Computed values

- MgScInSi (space group Pmmm): OFR2 near-Fermi-level density of states (DOS, window half-width ≈ 0.2 eV) 0.470 states/eV per atom, mean Fermi velocity ⟨v_F⟩ 5.945 10⁵ m/s